Simulation summary

compound  symmetry  case  method  remark  E_f [eV]
Zn9Ag2Ca  C2/m, monoclinic  neutral zinc monovacancy (site 2 of 3), 36-atom supercell, referenced to the pure elements  HSE06  doubtful: it includes the strain energy of another functional's geometry  0.70
Zn2NiRh  Fm-3m, cubic  neutral rhodium monovacancy, 32-atom supercell, referenced to the pure elements  r2SCAN  -  1.06
RhSrO6At  P312, trigonal  neutral hydrogen interstitial, 27-atom supercell, referenced to the pure elements  BEEF-vdW  -  2.56
MgZr3C2  P63/mmc  neutral Mg-on-Zr antisite (6-fold site), 36-atom cell, from the pure elements  HSE06  doubtful: it includes the strain energy of another functional's geometry  3.74
Bi3Ba7O2  I4/mmm, tetragonal  neutral oxygen monovacancy, 24-atom supercell, referenced to the pure elements  r2SCAN  -  6.64
SnPd2Sr5  Fmmm, orthorhombic  neutral strontium monovacancy (3-fold site), 32-atom supercell, referenced to the pure elements  r2SCAN+D3(BJ)-ATM  -  1.53
IrTi2CaO8  Cmmm, orthorhombic  neutral oxygen self-interstitial, 24-atom supercell, referenced to the pure elements  HSE06  doubtful: it includes the strain energy of another functional's geometry  1.76
FeNi5P  P4/mmm  neutral P-on-Ni antisite (11-fold site), 28-atom cell, from the pure elements  MACE-MPA-0 (machine-learned potential)  -  0.39
PdTe (palladium monotelluride)  R-3m, rhombohedral  neutral hydrogen interstitial, Te-rich environment, 28 atoms per supercell  rVV10  -  1.16
Ga3In5Te4Se4  Cm, monoclinic  neutral indium monovacancy (site 5 of 5), 48-atom supercell, referenced to the pure elements  HSE06+D3(BJ)  doubtful: it includes the strain energy of another functional's geometry  3.84
RuAgKCl6  P312, trigonal  neutral helium interstitial, 27-atom supercell, referenced to the pure elements  MACE-MPA-0 (machine-learned potential)  -  -0.04
HfZr3N2  P-3m1  neutral Zr interstitial, 36-atom cell, from the pure elements  PET-OMat-S (machine-learned potential)  -  5.62
Ca2Zn4AlGe3  P-4m2  neutral Al interstitial, 40-atom cell, from the pure elements  vdW-DF-cx  doubtful: it includes the strain energy of another functional's geometry  2.81
SnCuPd2  P4/mmm, tetragonal  neutral copper monovacancy, 32-atom supercell, referenced to the pure elements  HSE06  doubtful: it includes the strain energy of another functional's geometry  0.63
ZrHfCa2Sb4  P2/m, monoclinic  neutral hafnium on the calcium site (site 1 of 2), 32-atom supercell, referenced to the pure elements  MS-PBEl  doubtful: it includes the strain energy of another functional's geometry  1.54
Eu2Hf2O7 (europium hafnate)  Fd-3m, cubic  neutral oxygen monovacancy (next to 2 Hf), 44-atom supercell, referenced to the pure elements  MACE-MPA-0 (machine-learned potential)  -  1.45